DFT-HSE06 gives triclinic C₁₂H₂₆Cl₂N₂O₄Pd (space group P1̄) a theoretical bandgap energy of 3.99 eV.
DFT-HSE06 gives Ba2HfZrO6 (space group Fm-3m) a theoretical bandgap energy of 4.91 eV.
DFT-r2SCAN predicts that orthorhombic strontium lanthanum germanide (SrLaGe) (space group Pnma) has a theoretical bandgap energy of 0.00 eV.
DFT-HSE06 gives tetragonal strontium calcium tin phosphide (SrCaSn₂P₂) (space group P4mm) a theoretical bandgap energy of 0.00 eV.